Calculations on the (100) surface of HgGa2O4 (Fd-3m) with r2SCAN (remark: may be polar) yield a surface formation energy of 1.2 J m⁻². Calculations on the (001) surface of Mg4Cu3AgSb4 (I-4c2) with r2SCAN+rVV10 yield a surface formation energy of 0.7 J m⁻². Calculations on the orthorhombic Cs2TlSb3As4 (101) surface (P212121) with r2SCAN+rVV10 (remark: perhaps lowered by a distortion) yield a surface formation energy of 0.2 J m⁻². Calculations on the orthorhombic MnCoB2 (112) surface (Pmc21) with r2SCAN yield a surface formation energy of 2.2 J m⁻². With r2SCAN+rVV10, we obtain for the (010) surface of MgZnSb4 (F222) (remark: may be polar) a surface formation energy of 0.6 J m⁻². With r2SCAN, we obtain for the monoclinic SrAcGaTiO6 (111) surface (P21/m) a surface formation energy of 1.2 J m⁻². Calculations on the (100) surface of NiZnAl4 (P4/mmm) (no spin) with r2SCAN yield a surface formation energy of 1.4 J m⁻². With r2SCAN+rVV10, we obtain for the rhombohedral AlHS (10-17) surface (R3m) a surface formation energy of 0.5 J m⁻².